With PBEsol on r2SCAN geometries, we obtain for one impact of a neutral 8 eV He atom on clean W(100) (incident along the normal, on a line that passes 1.18 Å from W at the top and 1.37 Å from W 1.5 Å below the top, slab at 0 K, at the moment of the greatest force on the projectile) (remark: not checked against measurements; one trajectory, not a mean) a potential energy with respect to the substrate at rest and the projectile at infinite separation of 6.19 eV.